1. LiHgB2C2 (space group P-3m1), at 8 GPa: PBE+D3(BJ) (V − V_0)/V_0 -7.605 %
2. HfGeSi2O8 (space group P3m1), at 1.5 GPa: r2SCAN meta-GGA (V − V_0)/V_0 -1.184 %